Computed values

1. InGaZnO4 [P2/m], W on In's site next to a vacancy of Zn, Ga and Zn ordered in rows, charge 0, spin 1/2, on the In site with 6 O at a mean 2.19 Å, about C1 symmetry, nucleus: In with 6 O at 2.14 to 2.24 Å, 3.34 Å from the atom with the most spin: DFT-HSE06 (remark: sensitive to the k-mesh; the isotropic part lacks core polarization) principal ¹¹⁵In hyperfine coupling constant of smallest magnitude 268 MHz, indium-115 hyperfine tensor eigenvalue with the second-largest absolute value 268 MHz, largest-magnitude principal value of the ¹¹⁵In hyperfine tensor 280 MHz
2. bixbyite In2O3 [Ia-3], Mo on In's site next to a vacancy of In, charge +1, spin 1/2, on the In site with 6 O at a mean 2.18 Å and the In site with 6 O at a mean 2.19 Å, about C1 symmetry, nucleus: In with 6 O at 2.13 to 2.22 Å, 4.16 Å from the atom with the most spin: DFT-HSE06 (remark: this charge is never the stable one; the isotropic part lacks core polarization) principal ¹¹⁵In hyperfine coupling constant of smallest magnitude -16.2 MHz, indium-115 hyperfine tensor eigenvalue with the second-largest absolute value -18.2 MHz, largest-magnitude principal value of the ¹¹⁵In hyperfine tensor -18.4 MHz